DFT results

the Σ55 (9-52)[11-2] symmetric tilt grain boundary in fcc Cu was studied in r²SCAN, where its nearest-neighbour Cu–Cu spacing (minimum) equals 2.31 Å.